Compound; Space group; Functional; Result
tetragonal VO(HCO2)2; P4212, tetragonal; r²SCAN+U+rVV10; calculated min. direct gap 1.57 eV
Mg2ZnO3; P-3m1; hybrid DFT (HSE06); "calculated min. direct gap 5.08 eV; theoretical density 4.75 g cm⁻³; energy relative to competing phases 43 meV atom⁻¹"
Sr3AsN; Pnma; hybrid DFT (HSE06); "calculated min. direct gap 1.55 eV; calculated band gap in the presence of spin-orbit coupling 1.54 eV"
Zn2InTaO6; R3; hybrid DFT (HSE06); calculated min. direct gap 4.72 eV